DFT results

With r²SCAN+rVV10, we obtain for a shorted capacitor of tetragonal (P4mm) BaTiO3 (001) between Al(001) electrodes (17 cation planes thick, ending in TiO2, fcc Al strained to fit the film, abrupt single-domain model, at the interface that the polarization points away from) (remark: not checked against measurements) an interfacial separation (outermost film cations to first electrode plane) of 2.11 angstrom, a buckling Δz of the first electrode plane of 0.00 angstrom, a Bader charge summed over the near half of the electrode, per interface area of 6.35 e/nm², a Bader atomic charge averaged over the film's outermost O atoms of -1.47 e and a Δz_max of the film's O beyond its outermost cations of 0.24 angstrom.

Calculations on a wurtzite Al₀.₆₇Sc₀.₃₃N(0001) capacitor with short-circuited Pt(111) electrodes (8 cation planes thick, ordered alloy with zigzag chains of the rarer cation, fcc Pt strained to fit the film, abrupt single-domain model, with Si in place of all the outermost cations at its top interface, polarized away from the top interface, at the interface that the polarization points away from) with r²SCAN+rVV10 (remark: not checked against measurements; the film reconstructed here) yield an interfacial separation (outermost film cations to first electrode plane) of 2.54 angstrom, a buckling Δz of the first electrode plane of 0.26 angstrom, a Bader charge summed over the near half of the electrode, per interface area of -2.54 e/nm², a Bader atomic charge averaged over the film's outermost N atoms of -2.10 e and a Δz_max of the film's N beyond its outermost cations of 0.30 angstrom.

With r²SCAN+rVV10, we obtain for a shorted capacitor of wurtzite Al0.67Sc0.33N (0001) between C-ended TiC(111) electrodes (8 cation planes thick, ordered alloy with zigzag chains of the rarer cation, rock-salt TiC strained to fit the film, single domain, at the interface that the polarization points away from) (remark: not checked against measurements; the electrode is strained by up to 7.1%; an electrode reconstructed; an interface reacted) an interfacial separation (outermost film cations to first electrode plane) of 1.50 angstrom, a buckling Δz of the first electrode plane of 1.22 angstrom, a Bader charge summed over the near half of the electrode, per interface area of 0.22 e/nm², a Bader atomic charge averaged over the film's outermost N atoms of -1.83 e and a Δz_max of the film's N beyond its outermost cations of 2.36 angstrom.

Calculations on a shorted capacitor of tetragonal (P4mm) PbTiO3 (001) between Ni-ended NiAl(001) electrodes (17 cation planes thick, ending in PbO, CsCl-type NiAl strained to fit the film, abrupt single-domain model, at the interface that the polarization points away from) with r²SCAN+rVV10 (remark: not checked against measurements) yield an interfacial separation (outermost film cations to first electrode plane) of 2.41 angstrom, a buckling Δz of the first electrode plane of 0.23 angstrom, a Bader charge summed over the near half of the electrode, per interface area of 1.98 e/nm², a Bader atomic charge averaged over the film's outermost O atoms of -1.18 e and a Δz_max of the film's O beyond its outermost cations of 0.47 angstrom.

With r²SCAN+rVV10, we obtain for a short-circuited Pt(001)/PbTiO₃(001)/Pt(001) capacitor with a tetragonal P4mm film (17 cation planes thick, ending in PbO, fcc Pt strained to fit the film, abrupt single-domain model, with La in place of all the outermost cations at its top interface, polarized away from the top interface, at the interface that the polarization points toward) (remark: not checked against measurements) an interfacial separation (outermost film cations to first electrode plane) of 2.68 angstrom, a buckling Δz of the first electrode plane of 0.01 angstrom, a Bader charge summed over the near half of the electrode, per interface area of -2.02 e/nm², a Bader atomic charge averaged over the film's outermost O atoms of -1.16 e and a Δz_max of the film's O beyond its outermost cations of -0.43 angstrom.

With r²SCAN+rVV10, we obtain for wurtzite Al₀.₇₅Sc₀.₂₅N(0001) sandwiched between short-circuited Ti-terminated TiB₂(0001) electrodes (8 cation planes thick, ordered alloy with zigzag chains of the rarer cation, AlB2-type TiB2 strained to fit the film, abrupt single-domain model, at the interface that the polarization points away from) (remark: not checked against measurements; the electrode is strained by up to 6.8%) an interfacial separation (outermost film cations to first electrode plane) of 2.55 angstrom, a buckling Δz of the first electrode plane of 0.03 angstrom, a Bader charge summed over the near half of the electrode, per interface area of 4.71 e/nm², a Bader atomic charge averaged over the film's outermost N atoms of -2.15 e and a Δz_max of the film's N beyond its outermost cations of 0.59 angstrom.

Calculations on a shorted capacitor of polar (Pca21) Hf0.5Zr0.5O2 (001) between Mo(110) electrodes (8 cation planes thick, ordered alloy, bcc Mo strained to fit the film, abrupt single-domain model, polarization counted from cubic fluorite, with 1 O removed for each outermost cation at its top interface, polarized away from the top interface, at the interface that the polarization points away from) with r²SCAN+rVV10 (remark: not checked against measurements) yield an interfacial separation (outermost film cations to first electrode plane) of 2.60 angstrom, a buckling Δz of the first electrode plane of 0.13 angstrom and a Bader charge summed over the near half of the electrode, per interface area of -3.62 e/nm².

Calculations on a short-circuited Pt(001)/BaTiO₃(001)/Pt(001) capacitor with a tetragonal P4mm film (17 cation planes thick, ending in TiO2, fcc Pt strained to fit the film, abrupt single-domain model, at the interface that the polarization points away from) with r²SCAN+rVV10 (remark: not checked against measurements) yield an interfacial separation (outermost film cations to first electrode plane) of 2.13 angstrom, a buckling Δz of the first electrode plane of 0.00 angstrom, a Bader charge summed over the near half of the electrode, per interface area of 0.34 e/nm², a Bader atomic charge averaged over the film's outermost O atoms of -1.14 e and a Δz_max of the film's O beyond its outermost cations of 0.02 angstrom.